crystal	space group	functional	result
Rh₂BiSb	#38	r2SCAN+rVV10	theoretical density 11.75 g/cm3; signed distance to the hull of all other phases (positive above) 186 meV atom⁻¹; cohesion energy 4.43 eV per atom; density of states at the Fermi level 0.57 per eV per atom
Hf₉Ta₇N₂₄	#148	DFT-r2SCAN	theoretical density 10.90 g/cm3; cohesion energy 7.27 eV per atom